| Formula | System | Theory | Remark | (+4/+3) charge transition level above the VBM of amorphous In3GaZn2O8 [eV] |
|---|---|---|---|---|
| C on O's site with added H near the interface of amorphous HfO2 on amorphous In3GaZn2O8 | 0.5 Å into the amorphous In3GaZn2O8 from interface 1 | HISS | one site in one model; a metastable level in HSE06; the passivant doesn't stay bonded at the defect; includes a wider rearrangement of the stack; the same calculation in HSE06 missed its lab check | 1.98 |